Task: estimate the PBE+D3(BJ) result for Al$_2$AsP (P$\bar{4}$m2).
Answer: computed bandgap 1.3 eV

Q: What does DFT (PBE) give for LaGa$_2$ (P6/mmm)?
A: The density of states N(E) averaged over approximately E$_F$ ± 0.2 eV is 0.548 states/eV per atom and the avg. Fermi velocity v$_F$ is 4.774 10⁵ m/s.